{"compound": "reaction Ir(C2H4)2(acac)* → Ir(C2H4)2* + acac* on Ir(111) precovered with 23.0 B per nm²", "system": "1.61 nm² cell, acac: acetylacetonate", "method": "rev-vdW-DF2", "remark": "the layer has a lower arrangement that the search missed; the barrier may be too high, as the path starts above the reactants' lowest state; the search may have missed a lower arrangement of the layer; the saddle is mainly another motion than the bond's breaking", "Ir-O distance in the transition state (breaking bond) [Å]": 2.45, "magnitude of the transition state's imaginary frequency (rigid slab) [cm-1]": 34, "net Bader charge on the adsorbate in the transition state [e]": -0.12, "zero-point correction to the forward barrier [eV]": -0.04}